Calculations on the (10-14) Ho2Th surface in R-3m with r2SCAN yield a surface energy of 1.1 J/m².